First-principles data

| compound | symmetry | system | functional | remark | ionization energy [eV] |
|---|---|---|---|---|---|
| (11-20) TiLiCsF6 surface | P312, #149 | 10.6-Å-thick slab | PBEsol | - | 6.81 |
| (100) AgTeI surface | C2/m, #12 | 10.9-Å-thick slab | r2SCAN | - | 5.49 |
| Pt3Se4Te2 | Cm, #8 | two-dimensional crystal, 1-layer slab | LDA | doubtful | 5.24 |
| (11-20) HfCaO3 surface | R-3, #148 | 11.0-Å-thick slab | PBEsol | - | 6.15 |
| Sb3AsS6 | Pmc21, #26 | two-dimensional crystal, 1-layer slab | vdW-DF2 | doubtful | 6.18 |
| (110) Co2P2O7 surface | C2/m, #12 | 5.0-Å-thick slab | HSE06 | - | 7.78 |
| (11-20) GaSiO3 surface | P-31m, #162 | 4.7-Å-thick slab | WC | doubtful: the cells may differ in a second way, such as a distortion that only some of them made, so their differences needn't come from the stated change | 6.97 |
| (001) MgB2C2 surface | Pnnm, #58 | 6.9-Å-thick slab | mBEEF | - | 5.25 |